a Si vacancy with added 2 H near the interface of HfSiO4 on Si(001), 3.1 Å into the Si from interface 1, the upper (001) face of Si against HfSiO4
functional: TASK
remark: one site in one model; shallow levels aren't counted; includes a wider rearrangement of the stack
thermodynamically stable charge state across the entire band gap of Si: 0.00 e